Computed values

Compound; Space group; Case; Method; Remark; Isotropic ²⁷Al hyperfine coupling a [MHz]; Axial ²⁷Al hyperfine coupling b (A∥ = a + 2b) [MHz]
wurtzite AlN; P63mc; Os on Al's site, charge +2, spin 1/2, about Cs symmetry, nucleus: Al with 4 N at 1.87 to 1.95 Å, 3.25 Å from the atom with the most spin, mean of 2 alike; HSE06; the isotropic part lacks core polarization; 6.19; 1.97